{"formula": "PtMo3SSe4Te3", "sg": "Pm", "xc": "LDA", "density of states within about 0.4 eV of the Fermi level [states/eV per atom]": 0.228}
{"formula": "GeSi2C2Sn", "sg": "P3m1", "xc": "PBE", "density of states within about 0.4 eV of the Fermi level [states/eV per atom]": 0.124}
{"formula": "AlMo2Nb", "sg": "Ama2", "case": "Ti-on-Nb substitution, 25% Ti doping", "xc": "r2SCAN", "density of states within about 0.4 eV of the Fermi level [states/eV per atom]": 0.673}
{"formula": "Al4Sr", "sg": "I4/mmm", "xc": "r2SCAN+rVV10", "density of states within about 0.4 eV of the Fermi level [states/eV per atom]": 0.248}
{"formula": "SnTaBa2O6", "sg": "P4/mmm", "case": "H-on-O substitution (next to 2 Ta), 16.7% H doping", "xc": "r2SCAN", "density of states within about 0.4 eV of the Fermi level [states/eV per atom]": 0.174}
{"formula": "ordered Zr0.5Ti0.5H", "sg": "P-4m2", "case": "neutral Zr-site vacancy, supercell of 32 atoms", "xc": "PBE", "density of states within about 0.4 eV of the Fermi level [states/eV per atom]": 0.663}
{"formula": "AlInAsSb", "sg": "P3m1", "case": "neutral Sb on the Al site, supercell of 36 atoms", "xc": "LDA", "density of states within about 0.4 eV of the Fermi level [states/eV per atom]": 0.100}
{"formula": "ScCsBr3", "sg": "Pm-3m", "xc": "WC+SOC", "density of states within about 0.4 eV of the Fermi level [states/eV per atom]": 0.531}
{"formula": "molybdenum", "case": "neutral N at an interstitial site, supercell of 32 atoms", "xc": "vdW-DF-cx", "density of states within about 0.4 eV of the Fermi level [states/eV per atom]": 0.693}
{"formula": "ordered TiSi0.75Ge0.25", "sg": "Fmmm", "case": "Sb-on-Ge substitution, 1 out of 4", "xc": "PBEsol", "density of states within about 0.4 eV of the Fermi level [states/eV per atom]": 0.638}
{"formula": "NiPdSi", "sg": "P31m", "case": "Sb-on-Si substitution (next to 6 Ni and 3 Pd), 1 out of 9", "xc": "PBEsol", "density of states within about 0.4 eV of the Fermi level [states/eV per atom]": 0.234}
{"formula": "PdSe2", "sg": "Pa-3", "case": "neutral Se-on-Pd antisite, 24-atom cell", "xc": "PBE", "density of states within about 0.4 eV of the Fermi level [states/eV per atom]": 0.552}
{"formula": "Mg2Pb", "sg": "Fm-3m", "xc": "r2SCAN", "remark": "doubtful", "density of states within about 0.4 eV of the Fermi level [states/eV per atom]": 0.075}
{"formula": "hafnium(IV) telluride", "sg": "P-3m1", "case": "neutral Hf-site vacancy, supercell of 27 atoms", "xc": "LDA", "density of states within about 0.4 eV of the Fermi level [states/eV per atom]": 0.391}
{"formula": "arsenolamprite (arsenic)", "xc": "PBE+D3(BJ)", "density of states within about 0.4 eV of the Fermi level [states/eV per atom]": 0.126}
{"formula": "NbWS4", "sg": "P-6m2", "case": "P substituting for S (next to 3 W), 1 in 16", "xc": "r2SCAN", "remark": "doubtful", "density of states within about 0.4 eV of the Fermi level [states/eV per atom]": 0.452}